First-principles data

GaAs, As-vacancy-assisted migration of As-site P, path: the lowest for long-range travel, charge -1 by DFT-PBEsol (remark: the same calculation in r2SCAN missed its lab check) => migration volume ΔV_m = ∂E_m/∂P 8.9 Å3, rate of change of the diffusion barrier with equibiaxial tensile strain in the (001) plane, lowest value over orientations -148 meV/%, strain derivative of the migration barrier for biaxial strain in the (001) plane (tensile positive), maximum over orientations 98 meV/%, min. dE_m/dε over orientations (uniaxial stress ∥ [110], tensile ε > 0) -106 meV/%, (∂E_m/∂ε)_max over orientations, uniaxial stress along [110], tension positive 96 meV/%
cubic diamond (C), Pd diffusing interstitially, path: the lowest for long-range travel, charge 0 by DFT-r2SCAN (remark: this method missed its lab check) => migration volume ΔV_m = ∂E_m/∂P 0.1 Å3, rate of change of the diffusion barrier with equibiaxial tensile strain in the (001) plane, lowest value over orientations -28 meV/%, strain derivative of the migration barrier for biaxial strain in the (001) plane (tensile positive), maximum over orientations 15 meV/%, min. dE_m/dε over orientations (uniaxial stress ∥ [110], tensile ε > 0) -374 meV/%, (∂E_m/∂ε)_max over orientations, uniaxial stress along [110], tension positive 376 meV/%
ordered Hf₀.₅Zr₀.₅O₂ (Pc), Ta diffusing interstitially, an ordered alloy, path: the lowest for long-range travel along one line, charge +2 by DFT-HSE06 (remark: a rival form or path lies close; not checked against measurements) => migration volume ΔV_m = ∂E_m/∂P 5.1 Å3
3C-SiC, Cl diffusing interstitially, path: the lowest for long-range travel, charge +1 by DFT-PBEsol (remark: a rival form or path lies close; not checked against measurements) => migration volume ΔV_m = ∂E_m/∂P 1.2 Å3, rate of change of the diffusion barrier with equibiaxial tensile strain in the (001) plane, lowest value over orientations -53 meV/%, strain derivative of the migration barrier for biaxial strain in the (001) plane (tensile positive), maximum over orientations 43 meV/%, min. dE_m/dε over orientations (uniaxial stress ∥ [110], tensile ε > 0) -74 meV/%, (∂E_m/∂ε)_max over orientations, uniaxial stress along [110], tension positive 120 meV/%
GaN, Be diffusing interstitially, path: the lowest for long-range travel within one plane, charge +2 by DFT-HSE06 (remark: a rival form or path lies close; not checked against measurements) => migration volume ΔV_m = ∂E_m/∂P -0.6 Å3, biaxial strain sensitivity of the activation energy for migration, (001) plane, tension positive 28 meV/%, min. dE_m/dε over orientations (uniaxial stress ∥ [100], tensile ε > 0) 9 meV/%, (∂E_m/∂ε)_max over orientations, uniaxial stress along [100], tension positive 11 meV/%
MgO, O-vacancy-assisted migration of O-site Cl, path: the lowest for long-range travel, charge +3 by DFT-r2SCAN (remark: a rival form or path lies close; an unconfirmed saddle; not checked against measurements) => migration volume ΔV_m = ∂E_m/∂P 4.9 Å3, rate of change of the diffusion barrier with equibiaxial tensile strain in the (001) plane, lowest value over orientations -120 meV/%, strain derivative of the migration barrier for biaxial strain in the (001) plane (tensile positive), maximum over orientations -46 meV/%, min. dE_m/dε over orientations (uniaxial stress ∥ [110], tensile ε > 0) -170 meV/%, (∂E_m/∂ε)_max over orientations, uniaxial stress along [110], tension positive 56 meV/%
Si, In diffusing interstitially, path: the lowest for long-range travel, charge +1 by DFT-HSE06 (remark: a rival form or path lies close; the same calculation in r2SCAN missed its lab check) => migration volume ΔV_m = ∂E_m/∂P 1.8 Å3, rate of change of the diffusion barrier with equibiaxial tensile strain in the (001) plane, lowest value over orientations -30 meV/%, strain derivative of the migration barrier for biaxial strain in the (001) plane (tensile positive), maximum over orientations 19 meV/%, min. dE_m/dε over orientations (uniaxial stress ∥ [110], tensile ε > 0) -56 meV/%, (∂E_m/∂ε)_max over orientations, uniaxial stress along [110], tension positive 73 meV/%
baddeleyite (ZrO₂), O-vacancy-assisted migration of O-site N, path: the lowest for long-range travel along one line, charge -1 by DFT-PBEsol (remark: a rival form or path lies close; not checked against measurements) => migration volume ΔV_m = ∂E_m/∂P -3.4 Å3, biaxial strain sensitivity of the activation energy for migration, (001) plane, tension positive 17 meV/%, strain coefficient of the migration energy under uniaxial tension along [100] 15 meV/%
Ru, Ru-vacancy-assisted migration of Ru-site Cr, path: the lowest for long-range travel by DFT-r2SCAN (remark: a rival form or path lies close; the same calculation in PBEsol missed its lab check) => migration volume ΔV_m = ∂E_m/∂P 1.9 Å3, biaxial strain sensitivity of the activation energy for migration, (001) plane, tension positive -62 meV/%, min. dE_m/dε over orientations (uniaxial stress ∥ [100], tensile ε > 0) -53 meV/%, (∂E_m/∂ε)_max over orientations, uniaxial stress along [100], tension positive 20 meV/%
Rh, Rh-vacancy-assisted migration of Rh-site Ag, path: the lowest for long-range travel by DFT-PBEsol (remark: this method missed its lab check) => migration volume ΔV_m = ∂E_m/∂P 2.7 Å3, rate of change of the diffusion barrier with equibiaxial tensile strain in the (111) plane, lowest value over orientations -92 meV/%, strain derivative of the migration barrier for biaxial strain in the (111) plane (tensile positive), maximum over orientations -57 meV/%, min. dE_m/dε over orientations (uniaxial stress ∥ [100], tensile ε > 0) -138 meV/%, (∂E_m/∂ε)_max over orientations, uniaxial stress along [100], tension positive 51 meV/%
monoclinic HfO₂, Be diffusing interstitially, path: the lowest for long-range travel along one line, charge +2 by DFT-r2SCAN (remark: a rival form or path lies close; not checked against measurements) => migration volume ΔV_m = ∂E_m/∂P 3.1 Å3, biaxial strain sensitivity of the activation energy for migration, (001) plane, tension positive 10 meV/%, strain coefficient of the migration energy under uniaxial tension along [100] -27 meV/%
C54-TiSi₂, Ti-vacancy-assisted migration of Ti-site Ru, path: the lowest for long-range travel along one line by RPBE (remark: a rival form or path lies close; not checked against measurements) => migration volume ΔV_m = ∂E_m/∂P 9.9 Å3, biaxial strain sensitivity of the activation energy for migration, (001) plane, tension positive -134 meV/%, strain coefficient of the migration energy under uniaxial tension along [100] -66 meV/%